Crystal; Symmetry; Case; Functional; Computed band gap Eg [eV]
Mg2HgIn2Pb; Pm; -; GGA-PBEsol; 0.00
ordered Cd0.5Zn0.5S; P-4m2; +0.5% biaxial strain in the (110) plane; HSE06@PBE; 2.30
GeSi2O6; C222; -1% uniaxial strain along [100]; GGA-PBEsol; 4.57
BaCaCr2O6; P4/mmm; no spin; PBEsol+U; 0.00